| crystal | space group | functional | bulk modulus [GPa] |
|---|---|---|---|
| Dy3GaS6 | Cmc21, orthorhombic | r2SCAN+rVV10 | 74 |
| MgZr2Ag | P4mm, tetragonal | r2SCAN | 78 |
| MnAl3 | P-6m2 | r2SCAN | 94 |
| Mg4VO5 | I4/m, tetragonal | r2SCAN+U | 171 |